| Compound | Space group | Case | Method | Isomer shift against CaSnO3 or SnO2 (Sn) [mm/s] | Quadrupole splitting (Sn) [mm/s] | Field gradient Vzz (Sn) [×10²¹ V/m²] | Field gradient's asymmetry (Sn) |
|---|---|---|---|---|---|---|---|
| Zn2SnGeN4 | Pmn21 | 119Sn Mössbauer spectrum | r²SCAN | 0.97 | -0.36 | 4.17 | 0.46 |
| Pt<sub>3</sub>Sn<sub>2</sub>Sr | #191 | 119Sn nuclear gamma resonance (NGR) spectrum | r²SCAN | 1.52 | 1.14 | -13.8 | 0.00 |